Calculated properties

amorphous InGaZnO4, In atom (bonded to 5 O; 3.51 Å from the defect) at interstitial H (charge -1; as H on metal; nearest metals Ga at 1.6 Å, Zn at 1.7 Å, In at 2.9 Å, Zn at 3.0 Å and Zn at 3.5 Å)
functional: LAK on r2SCAN geometries
remark: such values missed their lab check, which had only other elements; a learned potential made the glass; usually not the lowest form at this charge; includes a lasting rearrangement of the glass
¹¹⁵In quadrupolar coupling constant C_Q: 318 MHz

clean α-Al2O3(0001) surface, N atom (bonded to 3 F, and to Al of the surface) of intact adsorbed NF3, coverage 0.73 per nm²
functional: r2SCAN+rVV10
remark: at best metastable, as a reacted form is lower
N–F bond length: 1.36 Å
d(N–Al_surf): 2.15 Å
perpendicular height above the outermost heavy atom of the adsorbate-free substrate: 2.3 Å

cyclo[C(CH3)CH2CH2CH2CH2] adsorbed on Ru(0001)
functional: rev-vdW-DF2
minimum bond length from adsorbed-species carbon to surface ruthenium: 2.19 Å
d_max(C-C) within the adsorbate: 1.54 Å

clean GaAs(001)-β2(2×4), reaction SiH4(g) → SiH3* + H* (dissociative adsorption; SiH3 goes to the As atom and H to the Ga atom) at a threefold atom at the trench's edge and the dimer atom that it bears (bare Ga and bare As), 2.55 nm² cell
functional: ωB97M-V//r2SCAN+rVV10
remark: r2SCAN+rVV10 missed its lab check on barriers
energy barrier measured from the adsorbed state: 1.24 eV
transition state energy with respect to the isolated reactants: 0.85 eV
ΔE‡_rev: 1.62 eV
energetic span δE, max(Ej − Ei) with state j after state i: 1.24 eV